{"formula": "bare W(110)", "case": "surface W atom (bonded to 10 W, and to F of the adsorbate; 0.1 Å above the adsorbate-free surface's top heavy atom; one of 4 alike) beside reacted F2 (split into 2 × F (on W)), coverage 0.88 per nm²", "xc": "RPBE ΔSCF on r2SCAN+rVV10 geometries", "remark": "its lab check passed, but had no case like this; other products may be lower", "W 4f7/2 XPS peak position on a Fermi-referenced binding-energy scale calibrated with one measured line [eV]": 31.43, "W 4f7/2 binding energy shift relative to the substrate peak [eV]": 0.04}